Computed values

TiFePd2 (I4/mmm) was studied in EAM (force field), where its bulk elastic modulus equals 154 GPa.